Simulation summary

compound & system & functional & remark & result \\
\hline
In-Ga-Zn oxide (amorphous, 10:1:1 metal atomic ratio) & O atom (bonded to 4 In at 2.09 to 2.26 Å), defect-free, melt-quenched sample 2 & HSE06 on r2SCAN geometries & such values missed their lab check; a learned potential made the glass & quadrupole coupling C_Q of ¹⁷O 1.23 MHz \\
InGaZnO$_4$ (amorphous) & O atom (bonded to 1 In, 1 Ga and 2 Zn at 1.93 to 2.24 Å), defect-free, melt-quenched sample 6 & r2SCAN with semicore states & such values missed their lab check; a learned potential made the glass & quadrupole coupling C_Q of ¹⁷O -0.98 MHz \\
amorphous indium gallium oxide with an atomic In:Ga ratio of 1:1 & O atom (bonded to 3 In and 1 Ga; 3.98 Å from the defect) at interstitial H (charge -1; as H on metal; nearest metals In at 1.7 Å, In at 2.0 Å, Ga at 3.2 Å, Ga at 3.5 Å and In at 3.5 Å) & HSE06 on r2SCAN geometries & such values missed their lab check; a learned potential made the glass; usually not the lowest form at this charge; includes a lasting rearrangement of the glass & quadrupole coupling C_Q of ¹⁷O -1.87 MHz \\
amorphous In-Ga-Zn oxide (In:Ga:Zn = 2:3:1) & O atom (bonded to 1 In and 2 Ga at 1.91 to 2.13 Å), defect-free, quenched sample 1 & r2SCAN with semicore states & such values missed their lab check; a learned potential made the glass & quadrupole coupling C_Q of ¹⁷O 5.42 MHz \\
In-Ga-Zn oxide (amorphous, 1:3:2 metal atomic ratio) & O atom (bonded to 1 In and 2 Ga; 3.85 Å from the defect) at interstitial H (charge -1; as a hydroxyl; nearest metals Zn at 2.4 Å, In at 2.7 Å, In at 2.8 Å, Ga at 2.8 Å and Ga at 3.0 Å) & r2SCAN & such values missed their lab check; a learned potential made the glass; it may ionize in a larger cell; metals trap two of the electrons, and in HSE06 such forms are almost never as stable as charge +1 & quadrupole coupling C_Q of ¹⁷O -4.09 MHz; field-gradient asymmetry η 0.72 \\
amorphous indium zinc oxide with an atomic In:Zn ratio of 1:5 & O atom (bonded to 1 In and 3 Zn; 3.19 Å from the defect) at an O vacancy (charge +2; the missing O was bonded to 3 In; nearest metals In at 2.1 Å, In at 2.3 Å, In at 2.9 Å, Zn at 2.9 Å and Zn at 3.1 Å) & HSE06 on r2SCAN geometries & such values missed their lab check; a learned potential made the glass; includes a lasting rearrangement of the glass & quadrupole coupling C_Q of ¹⁷O -1.00 MHz \\
In-Ga-Zn oxide (amorphous, 5:1:6 metal atomic ratio) & O atom (bonded to 4 In at 1.99 to 2.24 Å), defect-free, melt-quenched sample 3 & r2SCAN with semicore states & such values missed their lab check; a learned potential made the glass & quadrupole coupling C_Q of ¹⁷O -2.56 MHz \\
amorphous indium zinc oxide with an atomic In:Zn ratio of 1:3 & O atom (bonded to 1 In and 3 Zn; 3.25 Å from the defect) at interstitial H (charge +1; as a hydroxyl; nearest metals Zn at 2.2 Å, Zn at 2.3 Å, In at 2.7 Å, In at 2.8 Å and Zn at 2.9 Å) & r2SCAN & such values missed their lab check; a learned potential made the glass & quadrupole coupling C_Q of ¹⁷O -1.33 MHz; field-gradient asymmetry η 0.59 \\